Q: What does HSE06 on r2SCAN geometries give for the metal atom (of those within 4 Å) whose 1s level changes most at interstitial H (charge +1) in amorphous InGaZnO4 (a-InGaZnO4) (remark: such values missed their lab check; a learned potential made the glass; some sites include a lasting rearrangement of the glass)?
A: The size of the quadrupole coupling C_Q of ⁷¹Ga (mean over 26 sites where that is Ga) is 17.9 MHz, the size of the quadrupole coupling C_Q of ⁷¹Ga (lowest of 26 sites where that is Ga) is 9.4 MHz, the size of the quadrupole coupling C_Q of ⁷¹Ga (highest of 26 sites where that is Ga) is 31.1 MHz, the scatter (1σ) of the size of the quadrupole coupling C_Q of ⁷¹Ga (over 26 sites where that is Ga) is 5.3 MHz and the size of the quadrupole coupling C_Q of ⁷¹Ga (mean over the 18 sites where it's bonded to 4 O) is 18.0 MHz.